- reaction 4/3 AlH3(N(CH3)3)(g) + MoCl4(g) → Mo(s) + 4/3 AlCl3(g) + 4/3 N(CH3)3(g) + 2 H2(g): RPBE//rev-vdW-DF2 (remark: this method missed its lab check, putting depositions too far uphill) ΔEel for the reaction -3.44 eV, reaction free energy ΔG(T = 200 °C, pi = 1 bar for each gas) -4.78 eV, reaction free energy ΔG(T = 300 °C, pi = 1 bar for each gas) -5.04 eV, reaction free energy ΔG(T = 400 °C, pi = 1 bar for each gas) -5.30 eV
- gas-phase reaction Al(CH3)3 + Si(OH)(NH2)3 → Al(OSi(NH2)3)(CH3)2 + CH4, second reactant: a molecular model of a silanol on nitride; surface modeled: silicon nitride: ωB97X-D3(BJ) length of the newly formed H–C bond in the second product 1.10 Å, MBO(H–C) for the new bond in the second product 1.00
- Si (Fd-3m) with Sn on 1.85% of the Si sites (9.2×10²⁰ cm⁻³), periodic array of neutral dopants, at the undoped r2SCAN lattice, no spin-orbit coupling: LAK on r2SCAN geometries (remark: not checked against measurements) free carriers per dopant in the host bands 0.00
- dissociative ionization of gaseous InFI2 into InI2 + F⁺ + 2 e⁻ by electron impact: CCSD(T)//ωB97X-D3(BJ) (remark: not checked against measurements) 0 K thermochemical threshold energy 21.83 eV